Calculated properties

RbBiZnTe3 in Cmcm by r²SCAN, with a core hole => mean Te 3d5/2 BE (with core hole) 571.80 eV, maximum Te 3d5/2 BE difference between sites 0.46 eV